Sn₂Ge₃CSi₄ [Cm] was studied in r2SCAN (remark: doubtful: the cell and its end members may not have kept one structure), where its energy of mixing from SnGe2Si2 and SnC2Si2 in the Cm structure equals 93.34 meV/atom.